Simulation summary

With HSE06 on r²SCAN geometries, we obtain for a Zn atom (bonded to 4 O; 3.86 Å from the defect) at an O vacancy holding two H (charge +2; as one H on metal and a hydroxyl; the missing O was bonded to 4 In; nearest metals In at 2.3 Å, In at 2.3 Å, In at 2.3 Å, In at 2.6 Å and Ga at 3.6 Å) in amorphous InGaZnO4 of low density (5.53 g/cm³) (remark: such values missed their lab check; a learned potential made the glass; the sign means little, as η is near 1) a ⁶⁷Zn quadrupole coupling C_Q (eQV_zz/h) of -22.0 MHz.